Crystal & Symmetry & Theory & Remark & Relative energy ΔE vs. Cm (form 1) [meV atom⁻¹] \\
\hline
trigonal ordered Cd0.5Zn0.5O & P3m1 & r2SCAN+rVV10 & doubtful: it includes the strain energy of another functional's geometry & 18.28 \\